First-principles data

compound & case & method & remark & result \\
\hline
m-zirconia & Cu substituting for Zr (Cu_Zr), charge state 0, total spin 1/2, approximate point group C1 & HSE & - & total copper spin population 0.00 electrons; total oxygen spin population 1.04 electrons; total zirconium spin population -0.03 electrons \\
silicon (Si) & Cu–Zn defect pair (Cu_i–Zn_Si), q = +1, S = 1, approx. C3v & PBEsol on HSE06 geometries & the ground state is unsure; probably depends on the cell's size & total copper spin population 0.08 electrons; total silicon spin population 1.80 electrons; total zinc spin population 0.12 electrons \\